First-principles data

* Ca3Ni5(0001) (No. 194): r²SCAN surface energy per unit area 0.91 J/m²